Computed values

With r2SCAN+rVV10, we obtain for a 6-atom tantalum cluster supported on β-Si₃N₄(101̄0) bearing 4.5 NH₂ and 4.5 NH per square nanometre (most stable isomer not lying flat on the surface) a min. d(Ta–Ta), intracluster of 2.46 Å, a shortest interatomic distance to N in the surface of 2.30 Å, a Σq_Bader over the cluster atoms of 0.32 e, a cluster-projected net spin moment, Hirshfeld scheme of 0.3 μ_B and an adhesion energy of the cluster to the support, without cluster relaxation energy (positive = attractive) of 4.57 eV.
With r2SCAN+rVV10, we obtain for Ta_4 cluster on the clean NiAl(110) surface (lowest-energy 2D structure, lying flat) a min. d(Ta–Ta), intracluster of 2.54 Å, a shortest interatomic distance to Ni in the surface of 2.35 Å, a Σq_Bader over the cluster atoms of -0.26 e, a cluster-projected net spin moment, Hirshfeld scheme of 0.0 μ_B and an adhesion energy of the cluster to the support, without cluster relaxation energy (positive = attractive) of 11.82 eV.